Calculated properties

The reaction SiH2Cl* → SiHCl* + H* (decomposition of an adsorbed fragment; the group's H moves to a surface Si atom that is two bonds from its site, and its Si atom bonds to a surface Ge atom that is two bonds from its site) at the two atoms of one dimer (Si-SiH2Cl and Si-Cl) on otherwise adsorbate-free Si0.5Ge0.5(001) 2×1 surface, epitaxially strained to Si (−2.0%) (slab model with a 2.36 nm² lateral cell) was studied in r²SCAN+rVV10 (remark: a state with two lone dangling bonds may have a lower, spin-polarized form; one random arrangement of the alloy), where its H-Si internuclear distance across the new bond in the optimized product structure equals 1.49 Å and its Si-Ge internuclear distance across the new bond in the optimized product structure equals 2.45 Å.

Within r²SCAN+rVV10, the reaction SiH2* → SiH* + H* (decomposition of an adsorbed fragment; the group's H moves to a surface Si atom that is bonded to its site) bridging neighbouring atoms of two dimers in one row (Si and Si) on otherwise clean Si(001)-2×1, strained by +1.5% in its plane (2.44 nm² cell) (remark: a bare dimer is flat rather than buckled in some state; a state with two lone dangling bonds may have a lower, spin-polarized form; on this stretched face a flat dimer may be lower) is found to have a H-Si internuclear distance across the new bond in the optimized product structure of 1.49 Å.